Simulation summary

| Compound | System | Method | Remark | Log10 of the net rate per site in s⁻¹, ignoring competing reactions (150 °C) | Log10 of the net rate per site in s⁻¹, ignoring competing reactions (250 °C) | Log10 of the net rate per site in s⁻¹, ignoring competing reactions (350 °C) | Log10 of the net rate per site in s⁻¹, ignoring competing reactions (450 °C) |
|---|---|---|---|---|---|---|---|
| amorphous HfO₂ with 6.7 OH/nm² | reaction C2H5S2* → C2H4S + S* + H* at a full inhibitor layer of 1,2-ethanedithiol (bound by ethanedithiol + OH* → C2H5S2* + H2O; 3.3 per nm²), surface cell area 1.19 nm² | transition-state theory on rev-vdW-DF2//r2SCAN+rVV10 | r2SCAN+rVV10 missed its lab check on layers' densities and losses; one patch of a glass that a learned potential made; the loss may only thin the layer; with estimated vibrations | -11.4 | -6.6 | -3.3 | -1.0 |